Computed values

Formula	Case	Theory	Remark	Rice-Wang change in cleavage work per impurity atom (negative when embrittling), impurity left on the Rh side of the cleaved interface [eV]
tungsten at the coincidence-lattice interface of rhodium (111) with the (0001) face of β-phase Si$_{3}$N$_{4}$	one solute per 1.56 nm² of interface, lattice-matched at 25:3 surface cells with a 30° twist, mismatch strain of 2% and 2% taken up by Si$_{3}$N$_{4}$	RPBE	the same calculation in r2SCAN missed its lab check; an idealized interface, with no sites tried inside the Si3N4	-0.14